Computed values

When CaAgSi3 [#107] is calculated with PET-MAD-S 1.6 (machine-learned potential), the volume is 18.8 Å³ per atom. When Hf8CN [Fm-3m] (on the lattice of Ti8CN) is calculated with r²SCAN (remark: without LO-TO splitting), the highest zone-center phonon is 756 cm⁻¹. When BaAuGe3 [#107] is calculated with vdW-DF3-opt2, the formation energy is -0.50 eV per atom. We ran r²SCAN on Ba2SrBi2 [#164] and found that its hole mass (harmonic mean over directions) is 0.224 m_e. We ran GGA-PBEsol on MgZn3STe3 [#6] and found that its volume is 26.7 Å³ per atom. We ran GGA-PBEsol on ScMo2B6 [#191] and found that its formation energy is -0.64 eV per atom. When RuCu [#51] is calculated with mBEEF (remark: doubtful), the density of states within about 0.2 eV of the Fermi level is 0.898 states/eV per atom and the mean Fermi velocity is 3.148 10⁵ m/s. In the lab, Ru (hexagonal, P63/mmc) shows a band gap of 0 eV (a metal, no gap). When Ru [R-3m] is calculated with HISS, the computed band gap is 0.00 eV.